Simulation summary

[r2SCAN+rVV10] PbO [P63mc], Sb substituting for Pb (site 2 of 2), 1 in 16: substitution energy = 0.8 eV